Calculated properties

When the (11-20) surface of PtPd2Au (space group C2/m) (5.6 Å film) is calculated with r²SCAN, the mean nearest-neighbor separation is 2.648 Å, the separation of the film's two opposite outermost atomic planes is 4.197 Å and the minimum interatomic distance is 2.545 Å.
When a C1 Mg1 N2(110) slab (space group No. 122) (thickness t = 9.5 Å) is calculated with HSE (remark: doubtful: the cells may differ in a second way, such as a distortion that only some of them made, so their differences needn't come from the stated change), the mean nearest-neighbor separation is 1.409 Å and the separation of the film's two opposite outermost atomic planes is 7.694 Å.
We ran r²SCAN on a Ge1 Pt4 Y1(001) slab (space group No. 51) (thickness t = 13.7 Å) and found that its mean nearest-neighbor separation is 2.588 Å, its separation of the film's two opposite outermost atomic planes is 11.66 Å and its minimum interatomic distance is 2.448 Å.
When an Al1 C2 Ge1 Nb4(11$\bar{2}$0) slab (space group No. 187) (thickness t = 4.7 Å) is calculated with r²SCAN, the mean nearest-neighbor separation is 2.254 Å, the separation of the film's two opposite outermost atomic planes is 3.605 Å and the minimum interatomic distance is 2.058 Å.